Calculated properties

Ta3CN2 (space group Imm2), Imm2 order with 50% unlike pairs / SevenNet-l3i5 (machine-learned potential) / volume: 11 Å³/atom
LiCuSi2 (space group Cmcm) / MACE-MPA-0 (machine-learned potential) / formation energy: -0.1 eV/atom
aluminum thiophosphate, sheet / PBE / theoretical band gap: 2.1 eV
ordered Mg0.5Hg0.5F2 (space group Cmmm), under biaxial strain of +1.6% in the (100) plane / WC / theoretical smallest direct gap: 2.244 eV